Computed values

MgRhNiIn (space group F-43m) by HISS => density of states within about 0.4 eV of the Fermi level 0.303 states/eV per atom